Computed values

Compound, Space group, System, Theory, Remark, Ionization energy [eV]
scheelite LiYF4(001) slab, -, 10.7 Å film, PBEsol, -, 8.79
zircon-type YbVO4(110) slab, -, 9.9 Å film, r2SCAN, doubtful; 4f levels left out, 8.01
Li2CaBr4, C2/m, "(110) surface, 16.2 Å film", PBEsol, -, 7.03
SrSnS2(010) slab, No. 11, 8.3 Å film, HSE12s, -, 4.79
TiGeO4, C2/m, "(110) surface, 3.5 Å film", PBEsol, -, 7.75
Na3Sr3Sb2Bi(10-10) slab, No. 189, 7.1 Å film, r2SCAN, -, 3.07
Rb2TeSe2(110) slab, No. 36, 12.7 Å film, MS0, -, 4.15
wurtzite MgS(11-20) slab, -, 6.0 Å film, PBEsol, -, 6.22